Calculated properties

formula	symmetry	system	functional	remark	result
triclinic Al1 Cu5 Pd4 (1 2 2)	P1̄	-	RPBE	-	DFT-RPBE CO adsorption energy -0.98 eV
tetragonal Pd6 Sb1 Sn1 (2 0 1)	P4/mmm	-	RPBE	-	DFT-RPBE CO adsorption energy -1.14 eV
hexagonal Al2 Co1 Hf6 (112̄0)	P6̄2m	-	RPBE	-	DFT-RPBE CO adsorption energy -2.964 eV
L11 PtCu	R-3m	(01-12) surface	RPBE	-	DFT-RPBE CO adsorption energy -1.52 eV
tetragonal Co3 Pd5 (0 0 1)	P4/mmm	-	RPBE	-	DFT-RPBE CO adsorption energy -0.97 eV; DFT-RPBE COOH adsorption energy -0.15 eV; RPBE adsorption energy difference (CO minus COOH) -0.82 eV
tetragonal Mo1 W8	I4/mmm	-	RPBE	-	DFT-RPBE CO adsorption energy -1.612 eV
Ga1 Sb1 (1 1 0)	-	-	RPBE	relaxed again to a volume 9% larger than its try's	DFT-RPBE CO adsorption energy -0.10 eV; DFT-RPBE COOH adsorption energy 0.35 eV; RPBE adsorption energy difference (CO minus COOH) -0.45 eV
tetragonal Sc5 Te4 (1 1 0)	I4/m	-	RPBE	-	DFT-RPBE CO adsorption energy -0.83 eV
tetragonal P2 Pd2 Y1 (1 1 2)	I4/mmm	slab: large	RPBE	-	DFT-RPBE CO adsorption energy -0.78 eV
triclinic Ni1 O18 V11 (1 0 2̄)	P1	-	RPBE	-	DFT-RPBE CO adsorption energy -1.459 eV
Ruddlesden-Popper Sr₃Mo₂O₇ (0 0 1)	I4/mmm	-	RPBE	-	DFT-RPBE CO adsorption energy -0.273 eV
tetragonal Ti1 W8	I4/mmm	-	RPBE	-	DFT-RPBE CO adsorption energy -2.257 eV
hexagonal Rh6 Sb4 Tl1 (0001)	P6̄m2	-	RPBE	-	DFT-RPBE CO adsorption energy -2.47 eV
rhombohedral Ta2 W5	R3̄m	-	RPBE	-	DFT-RPBE CO adsorption energy -1.789 eV
orthorhombic In4 La1 Pd1	Cmcm	-	RPBE	-	DFT-RPBE CO adsorption energy -0.68 eV; DFT-RPBE COOH adsorption energy -0.68 eV; RPBE adsorption energy difference (CO minus COOH) 0.00 eV
orthorhombic Al3 La2 Si1 (0 1 0)	Pmm2	-	RPBE	-	DFT-RPBE CO adsorption energy -2.17 eV
orthorhombic Ca2 Ga5 Ni3 (0 0 1)	Ibam	slab: large	RPBE	-	DFT-RPBE CO adsorption energy -1.55 eV
tetragonal C1 N3 Ti4 (1 0 0)	I4/mmm	-	RPBE	-	DFT-RPBE CO adsorption energy -0.55 eV
tetragonal Cu4 Ni5 (3 0 1)	I4/mmm	slab: large	RPBE	-	DFT-RPBE CO adsorption energy -1.72 eV
In6Sn7	R-3m	(11-26) surface	RPBE	relaxed again to a c axis 8% longer than its try's	DFT-RPBE CO adsorption energy 0.00 eV; DFT-RPBE COOH adsorption energy 0.04 eV; RPBE adsorption energy difference (CO minus COOH) -0.04 eV
rhombohedral Bi3 S4 (0001)	R3̄m	-	RPBE	-	DFT-RPBE CO adsorption energy -0.01 eV
monoclinic Co4 Ga11 Zn1	P2/m	-	RPBE	-	DFT-RPBE CO adsorption energy -1.82 eV
NiAs-type PtSn (101̄0)	P6₃/mmc	-	RPBE	-	DFT-RPBE CO adsorption energy -0.30 eV; DFT-RPBE COOH adsorption energy 0.10 eV; RPBE adsorption energy difference (CO minus COOH) -0.39 eV
tetragonal Ba1 Cu9 Si4 (0 0 1)	I4/mcm	-	RPBE	-	DFT-RPBE CO adsorption energy -0.76 eV
tetragonal B2 Ge1 Ir5 Mg2 (1 1 0)	P4/mbm	slab: large	RPBE	-	DFT-RPBE CO adsorption energy -1.27 eV
orthorhombic Ag1 In1 (1 0 0)	Pnma	-	RPBE	relaxed again to a volume 9% larger than its try's	DFT-RPBE CO adsorption energy -0.02 eV; DFT-RPBE COOH adsorption energy 0.26 eV; RPBE adsorption energy difference (CO minus COOH) -0.27 eV
tetragonal As1 In2 S1 (1 1 0)	P4/mmm	-	RPBE	-	DFT-RPBE CO adsorption energy -0.02 eV
orthorhombic N1 O1 Ti4 (0 2 1)	Cmmm	-	RPBE	-	DFT-RPBE CO adsorption energy -3.04 eV
V2WO6	P42/mnm	(100) surface, slab: large	RPBE	-	DFT-RPBE CO adsorption energy -0.18 eV
hexagonal B4 Rh6 Sr1 (101̄0)	P6/mmm	-	RPBE	-	DFT-RPBE CO adsorption energy -2.03 eV
hexagonal Al1 B6 Nb2 (101̄3)	P6/mmm	-	RPBE	-	DFT-RPBE CO adsorption energy -0.90 eV
ZrTa2C3	P-3m1	(01-12) surface, slab: large	RPBE	-	DFT-RPBE CO adsorption energy -0.596 eV